DFT results

an adlayer of MoCp on Si-terminated Mo5Si3(110), 1.68 nm² cell; r2SCAN+rVV10//rev-vdW-DF2 (remark: not checked against measurements; at best metastable in rev-vdW-DF2; a forced packing, past saturation; may be too high, as it was run without spin); integral formation energy per adsorbate at 5.4 nm⁻², Mo(s)/CH4(g)/H2(g) references: 6.37 eV
adlayer of atomic P on Al/Cu-terminated η2-CuAl(001) (axes b < c < a), 1.23 nm² cell; rev-vdW-DF2 (remark: not checked against measurements; the surface itself rearranges; lies above a mixture of thinner and denser layers in rev-vdW-DF2; may be far too high, as forms that rebuild the surface were set aside); average formation energy per adsorbed species at 12.2 per square nanometre, relative to PH3 and H2 in the gas phase: -0.48 eV
adlayer of hfac on Al/Cu-terminated θ-CuAl2(101), 1.88 nm² cell, hfac: hexafluoroacetylacetonate; r2SCAN+rVV10//rev-vdW-DF2 (remark: not checked against measurements; at best metastable in rev-vdW-DF2); average formation energy per adsorbate at a coverage of 3.2 nm⁻², relative to gas-phase H2O, CH4, HF and H2: 8.75 eV
an adlayer of CH3O on Al-terminated D023-ZrAl3(110), 1.47 nm² cell; rev-vdW-DF2 (remark: not checked against measurements; the surface itself rearranges; at best metastable in rev-vdW-DF2; may be far too high, as forms that rebuild the surface were set aside); adsorbate formation energy, averaged over all adsorbates at 12.2/nm², with respect to CH4(g), H2O(g) and H2(g): 0.03 eV; adsorbate formation energy, averaged over all adsorbates at 16.3/nm², with respect to CH4(g), H2O(g) and H2(g): 0.98 eV
an adlayer of atomic F on Rh(100), 1.16 nm² cell; RPBE//rev-vdW-DF2 (remark: lies above a mixture of thinner and denser layers in rev-vdW-DF2); mean reaction energy per adsorbate for forming the adlayer from F2(g), at 16.3 nm⁻²: -1.78 eV
atomic N adlayer on Ir(100), 1.19 nm² cell; r2SCAN+rVV10//rev-vdW-DF2 (remark: lies above a mixture of thinner and denser layers in rev-vdW-DF2); mean reaction energy per adsorbate for forming the adlayer from N2(g), at 3.4 nm⁻²: -0.26 eV
adlayer of EtCp on Al-terminated Ni2Al3(10-11), 1.93 nm² cell; rev-vdW-DF2 (remark: not checked against measurements); average formation energy per adsorbed species at 0.5 per square nanometre, relative to CH4 and H2 in the gas phase: 5.30 eV; average formation energy per adsorbed species at 1.0 per square nanometre, relative to CH4 and H2 in the gas phase: 5.36 eV; average formation energy per adsorbed species at 1.6 per square nanometre, relative to CH4 and H2 in the gas phase: 5.47 eV; average formation energy per adsorbed species at 2.1 per square nanometre, relative to CH4 and H2 in the gas phase: 5.52 eV; average formation energy per adsorbed species at 2.6 per square nanometre, relative to CH4 and H2 in the gas phase: 5.67 eV; average formation energy per adsorbed species at 3.1 per square nanometre, relative to CH4 and H2 in the gas phase: 5.92 eV
an adlayer of CH3O on Al-terminated NiAl(100), 1.0 nm² cell; optB88-vdW//rev-vdW-DF2 (remark: not checked against measurements); adsorbate formation energy, averaged over all adsorbates at 10.0/nm², with respect to CH4(g), H2O(g) and H2(g): -0.56 eV; adsorbate formation energy, averaged over all adsorbates at 11.0/nm², with respect to CH4(g), H2O(g) and H2(g): -0.36 eV; adsorbate formation energy, averaged over all adsorbates at 12.1/nm², with respect to CH4(g), H2O(g) and H2(g): -0.18 eV